HSE06 hybrid DFT predicts that Zr2PdMn3Al2 [P3m1] (+1.6% biaxial strain in the (10-10) plane) has an electronic DOS in a window of about ±0.2 eV centered on the Fermi energy of 0.261 states/eV per atom, a degree of spin polarisation around E_F of -6.73 % and a largest local magnetic moment (spin contribution) of 4.119 μ_B. LDA (VWN) gives Heusler TiRu2Ga [Fm-3m] an electronic DOS in a window of about ±0.2 eV centered on the Fermi energy of 0.889 states/eV per atom and a ⟨v_F⟩ of 3.345 10⁵ m/s.